Computed values

formula & theory & remark & result \\
\hline
gas-phase reaction TiCp2Et2 → TiCp2HEt + C2H4 & CCSD(T)//PBE0-D3(BJ) & not checked against measurements & enthalpy of activation, ΔH‡, at T = 298 K for one step 125.6 kJ/mol \\
the gas-phase reaction SiMe(NMe2)3 + HF → SiF(NMe2)3 + CH4 & CCSD(T)//PBE0-D3(BJ) & not checked against measurements; the barrier from the reactants' complex may be much higher & HTS − ΣH(separated reactants) at 298 K, one step 156.4 kJ/mol \\